Computed values

PtZrP<sub>2</sub>Cl<sub>2</sub> (space group No. 10) by LAK -> electronic density of states near the Fermi level (within about 0.2 eV) 0.236 states/eV per atom
Hf3Nb4 (space group Fmm2) by DFT (PBE) -> volume per atom 19.8 Å³ per atom
rock-salt tantalum(IV) carbide (space group No. 225), +3% uniaxial strain along [001] by PET-MAD-S 1.6 (machine-learned potential) (remark: without LO-TO splitting) -> highest-frequency Γ mode without LO–TO splitting 525 cm^-1
ordered Hf<sub>0.5</sub>Ti<sub>0.5</sub>Si<sub>2</sub> (space group No. 38) by PW91 -> electronic density of states near the Fermi level (within about 0.2 eV) 0.223 states/eV per atom